DFT results

With r2SCAN meta-GGA, we obtain for NaPdH3 (space group Pm-3m) a crystal density of 4.81 g/cm³, an energy relative to the most stable decomposition products of -49 meV atom⁻¹, an E_coh per atom of 2.74 eV atom⁻¹ and a total DOS at the Fermi energy of 0.11 per eV per atom. Calculations on Hf3Rh4 (space group R-3) with r2SCAN meta-GGA yield a crystal density of 13.51 g/cm³, an energy relative to the most stable decomposition products of 11 meV atom⁻¹, an E_coh per atom of 6.77 eV atom⁻¹ and a total DOS at the Fermi energy of 0.59 per eV per atom.